At the OFR2 level, B1 Co2 [Pnma, no. 62] (remark: doubtful: it includes the strain energy of another functional's geometry) shows a ΔE relative to I4/mcm of 48.13 meV atom⁻¹.